[r2SCAN+U] F4FeLi (Cm, #8): volume = 16.8 Å³ per atom